Computed values

r²SCAN predicts that the (210) surface of LiBiS2 (Fd-3m) has a surface energy σ of 0.37 J m⁻².
r2SCAN+D4 predicts that hexagonal Sb2Te(01-12) surface (P-3m1) has a surface energy σ of 0.43 J m⁻².
r²SCAN gives Si5C2N4(0001) surface (P63cm) (remark: may be polar) a surface energy σ of 3.44 J m⁻².
r2SCAN+rVV10 gives KAcS2(001) surface (P4/mmm) (alternate slab termination) (remark: may be polar) a surface energy σ of 1.23 J m⁻².
r2SCAN+U gives Mn3Ta2O8(101) surface (I41/a) a surface energy σ of 1.19 J m⁻².
r2SCAN+rVV10 predicts that a (21-30) slab of phosphorus trifluoride (PF3) (P63mc) has a surface energy σ of 0.04 J m⁻².
r²SCAN predicts that a (103) slab of lithium platinate (Li2PtO3) (Fddd) has a surface energy σ of 1.39 J m⁻².
r²SCAN gives the (111) surface of SiPF7 (P213) (another cut) a surface energy σ of 0.04 J m⁻².
r²SCAN predicts that orthorhombic perovskite bismuth indate(310) surface (Pna21) has a surface energy σ of 0.85 J m⁻².
r2SCAN+rVV10 predicts that AcCdIn(10-13) surface (P63mc) has a surface energy σ of 1.07 J m⁻².
r2SCAN+rVV10 gives the (103) surface of SrZn2Sb2 (P4/nmm) a surface energy σ of 0.61 J m⁻².
r²SCAN gives cubic rhenium trioxide(211) surface a surface energy σ of 0.88 J m⁻².